Compound; Space group; Functional; Result
YKSi; P4/nmm, no. 129; r²SCAN; magnetic moment 0.0 μB per atom
NaSbN2; R-3m; r²SCAN; volume 12 Å³ per atom